Ni substituting for Si at the Σ3 (111)[1-10] symmetric tilt grain boundary in fluorite NiSi2, one antisite atom per 0.88 nm²
functional: DFT-PBEsol
remark: not checked against measurements
Rice-Wang change in work of separation per antisite atom, with the antisite atom at its most stable site on either fracture surface (negative = embrittling): -1.13 eV

a-Si3N4 surface bearing 4.3 NH2 groups and 4.3 NH groups per nm², reaction N-H* + HfCp2Cl2 → N-Hf(C5H5)2Cl* + HCl (HfCp2Cl2 = dichlorobis(cyclopentadienyl)hafnium) at a full inhibitor layer of acetylacetone (enol) (bound by Hacac + NH2* → C5H7O2* + NH3; 3.4 per nm²), less one molecule per cell,, 1.16 nm² cell
functional: r2SCAN+rVV10
remark: not checked against measurements; its edge-sharing tetrahedra may be unusually reactive; one patch of a glass that a learned potential made; the slab has a lower form
energy of the separated products relative to the separated reactants: 2.21 eV

amorphous 3:1:1 indium-gallium-zinc oxide, In atom (with a share of the trapped electrons; neighbours O at 2.11, 2.24, 2.27 and 2.31 Å; nearest metal In at 2.85 Å; 1.9 Å from the defect) at an O vacancy (charge 0; the missing O was bonded to 4 In; nearest metals In at 1.9 Å, In at 2.0 Å, In at 2.6 Å, In at 2.6 Å and In at 3.6 Å)
functional: LAK ΔSCF on r2SCAN geometries
remark: not checked against measurements; a learned potential made the glass
XPS chemical shift ΔEb of the In 3d level relative to its mean in the defect-free film: -0.09 eV

alpha-Al2O3 (R-3c, No. 167), complex of a vacancy on the aluminum sublattice and a vacancy on the oxygen sublattice (V_Al–V_O), charge -1
functional: DFT-r2SCAN
remark: such values missed their lab check
initial-state O 1s ΔBE referenced to the defect-free host (1 atom, distance to defect center 2.3 Å, algebraic minimum over 2 nonequivalent sites at that distance): -1.65 eV
initial-state ΔEB(O 1s) w.r.t. perfect crystal (one atom at r = 2.3 Å from defect center, higher-valued of 2 site types at this r): -1.39 eV
mean initial-state O 1s binding energy shift of 2 atoms at 2.4 Å from the defect centre, relative to the pristine crystal: -2.00 eV
O 1s EB(defective) − EB(pristine) in the initial-state picture for an atom 2.6 Å from the defect centre: 0.19 eV
O 1s EB(defective) − EB(pristine) in the initial-state picture for an atom 2.9 Å from the defect centre: -0.05 eV
initial-state O 1s ΔBE referenced to the defect-free host (1 atom, distance to defect center 3.0 Å, algebraic minimum over 2 nonequivalent sites at that distance): -1.80 eV